Computed values

* reaction Rh(cod)(Cp)* → Rh(cod)* + (Cp)* on Rh(211) precovered with 1.1 (Cp) per nm², 1.78 nm² cell, cod: 1,5-cyclooctadiene: optB88-vdW//rev-vdW-DF2 (remark: the same calculation in rev-vdW-DF2 missed its lab check on clean surfaces' barriers; an adsorbate's ring lies on the surface, and has nearly left its metal) Ea from the adsorbed reactant 0.23 eV
* reaction Ru(dmpd)2* → Ru(dmpd)* + dmpd* on Ru(0001) precovered with 3.8 NH per nm², 1.59 nm² cell, dmpd: 2,4-dimethylpentadienyl: r2SCAN+rVV10//rev-vdW-DF2 (remark: the same calculation in rev-vdW-DF2 missed its lab check on clean surfaces' barriers; the path may rise further; only an estimate, as no saddle converged) Ea from the adsorbed reactant 0.37 eV